First-principles data

At the r²SCAN level, the crystalline AuRe/amorphous Al<sub>2</sub>O<sub>3</sub> interface, with 7 interfacial O atoms per nm² (remark: a learned potential made the glass; this method failed its lab check) shows an effective work function of 6.315 eV.